First-principles data

| Crystal | Space group | Method | Result |
|---|---|---|---|
| Co2 Cu3 Mo1 | P-6m2 | PBEsol | N(E) within ~0.2 eV of E_F 0.951 states/eV per atom; electron spin polarization in an energy window around E_F -45.98 %; largest local magnetic moment (spin contribution) 1.619 μ_B |
| Co2Pd2Ni3 | Cm | PBEsol | lowest optical-branch frequency at the BZ center (negative for an imaginary mode) 123.3 1/cm |